DFT results

Calculations on two-step (AB) thermal ALD of Mo on single-crystal Mo(110), A = Mo(CO)6, B = N2O (doses: 10 Pa for 2 s then 100 Pa for 10 s, with 5 s purges) with a mean-field microkinetic model on r2SCAN+rVV10//rev-vdW-DF2 (worse than guessing on published processes) (remark: this model missed its lab check; the model has no sink for the precursor's carbon, so any that stays limits growth; saturation is unsure, as dense layers rebuild the surface; unlimited, CVD-like growth from an endless supply of gas, with solid C favoured) yield a net growth per cycle (GPC) of Mo at 400 °C of 100000 atoms/nm².
With a mean-field microkinetic model on rev-vdW-DF2 (worse than guessing on published processes), we obtain for thermal ALD of MoSi2 on Si-terminated tetragonal MoSi2(112) using MoI4 and then SiH3N(CH3)2 (doses: 10 Pa for 2 s then 100 Pa for 10 s, with 5 s purges) (remark: this model missed its lab check; growth from the precursor alone may be false; some by-products' volatility is assumed; saturation is unsure, as dense layers rebuild the surface; unlimited, CVD-like growth from an endless supply of gas, with solid C favoured; the amount may depend on the film's assumed reach) a net growth per cycle (GPC) of Mo at 400 °C of 37 atoms/nm² and a net growth per cycle (GPC) of Si at 400 °C of 74 atoms/nm².
With a mean-field microkinetic model on optB88-vdW//rev-vdW-DF2 (worse than guessing on published processes), we obtain for thermal ALD of Mo3Si on Si-terminated Mo3Si(110) from Mo((CH3)3CN)2(N(CH3)2)2, then SiH2Cl2 (doses: 10 Pa for 2 s then 100 Pa for 10 s, with 5 s purges) (remark: this model missed its lab check; growth from the precursor alone may be false; the model has no sink for the precursor's carbon, so any that stays limits growth; some by-products' volatility is assumed; saturation is unsure, as dense layers rebuild the surface; no growth of Mo3Si, with solid Si3N4 favoured; that may be false, as this functional puts deposition too far uphill; not yet steady) a net growth per cycle (GPC) of Mo at 100 °C of 0.00 atoms/nm² and a net growth per cycle (GPC) of Si at 100 °C of 0.0087 atoms/nm².